Calculated properties

DFT (PBEsol) predicts that BiFeCaSrO6 (#216) (remark: not the ground state) has a N(E) within ~0.2 eV of E_F of 0.299 states/eV per atom, a spin polarisation near the Fermi level of -83.06 % and a largest local magnetic moment (spin contribution) of 2.432 μB.
PBEsol0 gives tetragonal perovskite TiPbO3 (+1.5% strain along [110], no Poisson relaxation) a calculated energy gap of 3.92 eV.
DFT (r2SCAN) gives Ru2TaTi (#225) an average band velocity magnitude at E_F of 3.588 10⁵ m/s.
PET-OMat-S+D3(BJ) (machine-learned potential) gives In2SeS (#187) a cell volume per atom of 27.9 Å^3/atom.
DFT (PBEsol) predicts that CoNiCu2 (Pmm2) (+1% uniaxial strain along [001]) has a N(E) within ~0.2 eV of E_F of 1.070 states/eV per atom, an average band velocity magnitude at E_F of 2.451 10⁵ m/s, a spin polarisation near the Fermi level of -63.10 % and a largest local magnetic moment (spin contribution) of 1.664 μB.
DFT (PBE) gives InSc5N6 (#12) (biaxially strained by -0.8% in the (001) plane) a strain energy E_s of 2.002 meV/atom and an average of the two in-plane principal stresses (tension taken as positive) of -3.270 GPa.
DFT (PBE) predicts that Ti2ZrPb3O9 (#99) (biaxially strained by -1.2% in the (100) plane) has a strain energy E_s of 1.470 meV/atom and an average of the two in-plane principal stresses (tension taken as positive) of -1.407 GPa.
DFT (PBEsol) predicts that CdYRbN2 (#46) has a relative energy E_rel (reference: P-4m2 ordering) of 108.8 meV/atom.
DFT (PBE) predicts that Mn3Fe13 (#123) has a N(E) within ~0.4 eV of E_F of 1.095 states/eV per atom, a spin polarisation near the Fermi level of 42.26 % and a largest local magnetic moment (spin contribution) of 2.326 μB.
SCAN gives In (#141) a N(E) within ~0.2 eV of E_F of 0.559 states/eV per atom and an average band velocity magnitude at E_F of 12.66 10⁵ m/s.
DFT (r2SCAN) predicts that TaSi5Ge6 (C2) has a softest optical mode frequency at q = 0 (negative if unstable) of 66.06 cm⁻¹.
DFT-LDA gives LiInO2 (P63/mmc) a cell volume per atom of 13.0 Å^3/atom.